| formula | symmetry | case | measured | method | result |
|---|---|---|---|---|---|
| TaRuO<sub>4</sub> | Cmmm, no. 65 | - | - | r²SCAN | density ρ 8.47 g/cm³; decomposition energy ΔE<sub>d</sub> (compound minus competing phases) 114 meV per atom; E<sub>coh</sub> per atom 6.41 eV atom⁻¹; electronic DOS g(E<sub>F</sub>) 0.28 per eV per atom |
| CuLiRb<sub>2</sub>Cl<sub>6</sub> | P-3m1, no. 164 | - | - | r2SCAN+rVV10 | density ρ 3.12 g/cm³; decomposition energy ΔE<sub>d</sub> (compound minus competing phases) -1 meV per atom; E<sub>coh</sub> per atom 3.17 eV atom⁻¹ |
| K2HfTe3 | Cmc21 | - | - | PBE | density ρ 4.30 g/cm³; decomposition energy ΔE<sub>d</sub> (compound minus competing phases) 20 meV per atom; E<sub>coh</sub> per atom 3.54 eV atom⁻¹ |
| RuNbP | Pnma, no. 62 | - | - | r²SCAN | density ρ 8.84 g/cm³; E<sub>coh</sub> per atom 6.30 eV atom⁻¹; electronic DOS g(E<sub>F</sub>) 0.22 per eV per atom |
| AgCeSb<sub>2</sub> | P4/nmm, no. 129 | - | - | PBE | density ρ 7.98 g/cm³; decomposition energy ΔE<sub>d</sub> (compound minus competing phases) -77 meV per atom; E<sub>coh</sub> per atom 3.74 eV atom⁻¹; electronic DOS g(E<sub>F</sub>) 1.59 per eV per atom |
| V<sub>2</sub>B<sub>4</sub>O<sub>11</sub> | P1, no. 1 | - | - | r2SCAN+U | density ρ 1.06 g/cm³; decomposition energy ΔE<sub>d</sub> (compound minus competing phases) 55 meV per atom |
| Ni<sub>7</sub>Si<sub>2</sub>P<sub>10</sub> | C2/m, no. 12 | - | - | PBE | density ρ 4.99 g/cm³; decomposition energy ΔE<sub>d</sub> (compound minus competing phases) 25 meV per atom; E<sub>coh</sub> per atom 4.47 eV atom⁻¹; electronic DOS g(E<sub>F</sub>) 0.30 per eV per atom |
| MnAl2BO6 | P21 | - | - | r2SCAN+U | density ρ 4.11 g/cm³; decomposition energy ΔE<sub>d</sub> (compound minus competing phases) 50 meV per atom |
| TlCs<sub>3</sub>TeS | P-1, no. 2 | - | - | optB86b-vdW | density ρ 5.15 g/cm³; decomposition energy ΔE<sub>d</sub> (compound minus competing phases) 21 meV per atom |
| Al<sub>3</sub>Pt | Pm-3n, no. 223 | - | - | PBE | density ρ 7.41 g/cm³; E<sub>coh</sub> per atom 4.47 eV atom⁻¹; electronic DOS g(E<sub>F</sub>) 0.32 per eV per atom |
| BiAu<sub>2</sub>K | Pmmn, no. 59 | - | - | r²SCAN | density ρ 8.95 g/cm³; decomposition energy ΔE<sub>d</sub> (compound minus competing phases) 46 meV per atom; E<sub>coh</sub> per atom 2.76 eV atom⁻¹; electronic DOS g(E<sub>F</sub>) 0.08 per eV per atom |
| Mo<sub>2</sub>W<sub>2</sub>Na<sub>3</sub>O<sub>12</sub> | P4/mmm, no. 123 | - | - | r²SCAN | density ρ 5.97 g/cm³; E<sub>coh</sub> per atom 5.65 eV atom⁻¹; electronic DOS g(E<sub>F</sub>) 0.182 per eV per atom |
| TlCsF<sub>3</sub> | Fm-3m, no. 225 | - | - | r²SCAN | density ρ 5.96 g/cm³; E<sub>coh</sub> per atom 3.52 eV atom⁻¹ |
| Ba<sub>8</sub>O<sub>18</sub> | Fmmm, no. 69 | - | - | r²SCAN | density ρ 5.45 g/cm³; decomposition energy ΔE<sub>d</sub> (compound minus competing phases) 39 meV per atom; E<sub>coh</sub> per atom 4.48 eV atom⁻¹ |
| Na2CrCl4 | P21/c | - | - | r2SCAN+U+rVV10 | density ρ 2.59 g/cm³; decomposition energy ΔE<sub>d</sub> (compound minus competing phases) 3 meV per atom |
| PbNi<sub>2</sub>Mg | Fm-3m, no. 225 | - | - | r²SCAN | density ρ 9.58 g/cm³; decomposition energy ΔE<sub>d</sub> (compound minus competing phases) 143 meV per atom; E<sub>coh</sub> per atom 3.44 eV atom⁻¹; electronic DOS g(E<sub>F</sub>) 0.52 per eV per atom |
| Cu2NiSnS4 | C2 | - | - | r²SCAN | density ρ 4.71 g/cm³; decomposition energy ΔE<sub>d</sub> (compound minus competing phases) 18 meV per atom; E<sub>coh</sub> per atom 3.88 eV atom⁻¹; electronic DOS g(E<sub>F</sub>) 0.11 per eV per atom |
| Zn<sub>3</sub>Rh<sub>4</sub>Lu | Cmmm, no. 65 | - | - | r²SCAN | density ρ 11.20 g/cm³; decomposition energy ΔE<sub>d</sub> (compound minus competing phases) -7 meV per atom; E<sub>coh</sub> per atom 4.41 eV atom⁻¹; electronic DOS g(E<sub>F</sub>) 0.46 per eV per atom |
| BiSeI | P4/nmm, no. 129 | - | BiSeI (Pnma): density 7.16 g/cm³ (298 K, X-ray) | vdW-DF3-opt2 | density ρ 7.27 g/cm³; decomposition energy ΔE<sub>d</sub> (compound minus competing phases) 95 meV per atom |
| BaSrS2 | R-3m | - | - | r²SCAN | density ρ 3.96 g/cm³; decomposition energy ΔE<sub>d</sub> (compound minus competing phases) 13 meV per atom; E<sub>coh</sub> per atom 4.87 eV atom⁻¹ |
| Sn<sub>2</sub>Cs<sub>2</sub>S<sub>5</sub> | C2/c, no. 15 | - | - | r2SCAN+rVV10 | density ρ 4.15 g/cm³; decomposition energy ΔE<sub>d</sub> (compound minus competing phases) 2 meV per atom; E<sub>coh</sub> per atom 3.60 eV atom⁻¹ |
| Ag<sub>2</sub>Se | Cmcm, no. 63 | non-spin-polarized | Ag2Se (P212121): cohesive energy 2.91 eV per atom (heats of formation); Ag2Se (orthorhombic, P212121): density 8.2 g/cm³ | r²SCAN | density ρ 7.12 g/cm³; E<sub>coh</sub> per atom 2.87 eV atom⁻¹ |
| Eu<sub>2</sub>K<sub>2</sub>OTe<sub>2</sub> | I4/mmm, no. 139 | - | - | r2SCAN+rVV10 | density ρ 5.06 g/cm³; decomposition energy ΔE<sub>d</sub> (compound minus competing phases) 37 meV per atom; E<sub>coh</sub> per atom 4.00 eV atom⁻¹; electronic DOS g(E<sub>F</sub>) 0.06 per eV per atom |
| Bi<sub>2</sub>PdCs<sub>2</sub> | Cmcm, no. 63 | - | - | r2SCAN+rVV10 | density ρ 6.78 g/cm³; decomposition energy ΔE<sub>d</sub> (compound minus competing phases) 135 meV per atom; E<sub>coh</sub> per atom 2.59 eV atom⁻¹; electronic DOS g(E<sub>F</sub>) 0.81 per eV per atom |
| NbAgI<sub>6</sub> | C222<sub>1</sub>, no. 20 | - | - | r2SCAN+rVV10 | density ρ 5.37 g/cm³; decomposition energy ΔE<sub>d</sub> (compound minus competing phases) 45 meV per atom; E<sub>coh</sub> per atom 2.75 eV atom⁻¹ |
| AgF<sub>3</sub> | C2/c, no. 15 | - | - | r²SCAN | density ρ 4.73 g/cm³; decomposition energy ΔE<sub>d</sub> (compound minus competing phases) 16 meV per atom; E<sub>coh</sub> per atom 2.52 eV atom⁻¹ |
| In<sub>2</sub>Nb | P4/nmm, no. 129 | - | - | r²SCAN | density ρ 7.88 g/cm³; E<sub>coh</sub> per atom 3.66 eV atom⁻¹; electronic DOS g(E<sub>F</sub>) 0.414 per eV per atom |
| Co<sub>2</sub>NaSe<sub>2</sub> | I4/mmm, no. 139 | - | - | r²SCAN | density ρ 5.21 g/cm³; E<sub>coh</sub> per atom 3.62 eV atom⁻¹; electronic DOS g(E<sub>F</sub>) 0.41 per eV per atom |
| Cu<sub>3</sub>Ca<sub>2</sub>O<sub>6</sub> | P2/m, no. 10 | - | - | PBEsol | density ρ 4.42 g/cm³; electronic DOS g(E<sub>F</sub>) 0.43 per eV per atom |
| Sb<sub>2</sub>AsSe<sub>2</sub> | C2/m, no. 12 | - | - | r2SCAN+rVV10 | density ρ 5.95 g/cm³; decomposition energy ΔE<sub>d</sub> (compound minus competing phases) -4 meV per atom; E<sub>coh</sub> per atom 3.01 eV atom⁻¹ |
| Pd<sub>3</sub>FeC | R-3m, no. 166 | - | - | r²SCAN | density ρ 9.33 g/cm³; decomposition energy ΔE<sub>d</sub> (compound minus competing phases) 471 meV per atom; E<sub>coh</sub> per atom 4.57 eV atom⁻¹; electronic DOS g(E<sub>F</sub>) 0.68 per eV per atom |
| MgBaSi | I4<sub>1</sub>md, no. 109 | - | MgBaSi (anti-PbFCl type, P4/nmm): density 3.81 g/cm³ (directly measured density) | r²SCAN | density ρ 3.44 g/cm³; decomposition energy ΔE<sub>d</sub> (compound minus competing phases) 161 meV per atom; E<sub>coh</sub> per atom 3.12 eV atom⁻¹ |